Simulation summary

We ran HSE06-D3(BJ)//r²SCAN+rVV10 with a ωB97M-V cluster correction on the etch step (*Si)2SiCl2 → the surface without it + SiCl2(g) (SiCl2 leaving; once the site has reacted with 1 HCl) on (2×1) Si(100) with H on every dimer atom, one each (1.18 nm² cell) (remark: r2SCAN+rVV10 missed its lab check on barriers; a spin crossing wasn't calculated; the saddle may be that of another motion) and found that its overall barrier (largest rise from any state to a later one, desorption included) is 3.55 eV.
When the reaction O-SiH2(NHtBu)* + H → O-SiH(NHtBu)* + H2 (hydrogen abstraction by a radical; following O-H* + SiH2(NHtBu)2 → O-SiH2(NHtBu)* + tBuNH2; the grafted Si is bonded to one O of the surface) on α-cristobalite SiO2(101) slab with 4.9 single Si–OH groups per square nanometer of surface (1.63 nm² cell) is calculated with HSE06-D3(BJ)//r²SCAN+rVV10 (remark: not checked against measurements; no saddle was found), the overall barrier (largest rise from any state to a later one, desorption included) is 0.08 eV.
When outward C diffusion at Rh(110) (1.6 C atoms/nm², from its most stable site up to 2.15 Å deep to that on the surface) is calculated with RPBE on rescaled rev-vdW-DF2 geometries, the overall barrier (without zero-point energy) is 0.26 eV.
When inward diffusion of B at the ferromagnetic Co(0001) surface (2.1 B atoms/nm², from its most stable site on the surface to that up to 2.15 Å deep) is calculated with rev-vdW-DF2 (remark: not checked against measurements), the overall barrier (without zero-point energy) is 1.45 eV, the zero-point correction to the barrier is 0 eV and the rate prefactor (300 °C) is 5.1e+12 s⁻¹.